Simulation summary

Crystal; Case; Functional; Remark; E_mix (reference: BiSbSeTe₂ and BiSbSTe₂ sheets of the same type) [meV atom⁻¹]
Bi2 S1 Sb2 Se1 Te4; atomically thin sheet; HSE06; doubtful: it includes the strain energy of another functional's geometry; 0.429